r2SCAN run on antiperovskite Mn3CuN in Pm-3m, (100) surface, ending in Mn2N over MnCu finished: work function = 3.79 eV
r2SCAN with HSE06 band edges run on LaV2O6(IO3) in Pbcm, orthorhombic, fluorine-for-oxygen substitution, site 4d at 0.48 1.0 0.25 finished: zero phonon line (hole capture at charge 0) = 3.00 eV, relaxation energy (hole capture at charge 0) = 1.50 eV, mean phonon energy (hole capture at charge 0) = 47 meV, lower bound on the Huang Rhys factor (hole capture at charge 0) = 32.2, classical barrier to nonradiative capture (hole capture at charge 0) = 0.37 eV, emission peak if radiative (hole capture at charge 0) = 1.50 eV
r2SCAN+rVV10 with HSE06 band edges run on Cd2TeSe in P-4m2, Li on Cd's site finished: transition level above valence band (0/-1) = 0.06 eV, transition level below conduction band (0/-1) = 1.29 eV
r2SCAN run on Ti3Sn in Cmcm, orthorhombic finished: formation energy = -0.34 eV/atom
r2SCAN run on MgBeSi2P4 (110) in I-4, tetragonal, MgSiP2 termination above P, from the bulk band edges finished: electron affinity = 3.74 eV
r2SCAN with HSE06 band edges run on Ca3Zn3Te2O12 garnet, lithium-for-zinc substitution (remark: further charges may be stable) finished: zero phonon line (electron capture at charge 0) = 3.09 eV, relaxation energy (electron capture at charge 0) = 1.20 eV, mean phonon energy (electron capture at charge 0) = 56 meV, lower bound on the Huang Rhys factor (electron capture at charge 0) = 21.3, classical barrier to nonradiative capture (electron capture at charge 0) = 0.75 eV, emission peak if radiative (electron capture at charge 0) = 1.90 eV
r2SCAN+rVV10 run on P2S7 (110) in P2_1/c, monoclinic, S (out of PS) termination above S, S, P (out of PS) and S finished: tensile surface stress averaged over directions = 0.0 N/m
r2SCAN run on SrCoZn2Ga (110) in P4/mmm, tetragonal, half a plane of Zn termination above SrCoGa finished: work function = 3.58 eV
HSE06 run on FeAl2 (010) in Fddd, orthorhombic, Al termination above Fe, from the bulk band edges finished: ionization energy = 4.86 eV
r2SCAN run on YIr3Ga2 in P6/mmm, (10-10) surface, ending in Ga over 2 Ir finished: work function = 4.72 eV
r2SCAN run on BaAg2Ge2 (001) in I4/mmm, tetragonal, Ba termination above Ge and, on the other side, Ge termination above 2 Ag finished: mean surface energy = 1.02 J/m², mean tensile surface stress averaged over directions = -0.6 N/m
PBE0 run on α-quartz GeO2 in P3121, F on O's site next to Hf on Ge's site (remark: F_O–Hf_Ge(-1) has rearranged away from the named sites) finished: transition level above valence band (+1/-1) = 4.65 eV
HSE06 run on InGaZnO4 in P2/m, monoclinic, complex of a missing indium atom and a hafnium-for-indium substitution, an ordered alloy (remark: the host may rearrange around Hf_In–v_In(+1); Hf_In–v_In can rearrange into a lower defect) finished: metastable transition level above valence band (+1/0) = 1.48 eV, metastable transition level below conduction band (+1/0) = 1.50 eV
HSE06 run on Ba2Cu(BO3)2 (31-1) in C2/m, monoclinic, O termination above B, from the bulk band edges finished: electron affinity = 2.29 eV
r2SCAN+rVV10 run on Ba5Sb4 (201) in Cmce, orthorhombic, half a plane of Ba termination above Ba and 2 Sb finished: surface energy = 0.77 J/m2
r2SCAN run on La8Cu7O19 in C2/c finished: volume = 13.0 Å³/atom